DFT results

crystal, space group, case, method, remark, result
HfO2, Pca21, "C on O's site next to Zr on Hf's site, charge -1, spin 1/2, on the O site with 4 Hf at a mean 2.18 Å, about C1 symmetry", r²SCAN on HSE06 geometries, this charge is never the stable one; the electron may be partly the host's own, net spin on all the C atoms 0.66 electrons; net spin on all the Hf atoms 0.06 electrons; net spin on all the O atoms 0.21 electrons; net spin on all the Zr atoms 0.07 electrons
C, Fd-3m, "Mn on C's site, charge +1, spin 1, about C3v symmetry", PBEsol on HSE06 geometries, -, net spin on all the C atoms 0.06 electrons; net spin on all the Mn atoms 1.94 electrons